Crystal & Symmetry & Case & Theory & Energy relative to the P-43m order [meV/atom] \\
\hline
cubic Al$_3$InN$_4$ & P$\bar{4}$3m, no. 215 & P-42m order & PBE & 0.000 \\
orthorhombic ZnCd$_3$S$_4$ & Amm2, no. 38 & Ima2 order & PBE & 8.364 \\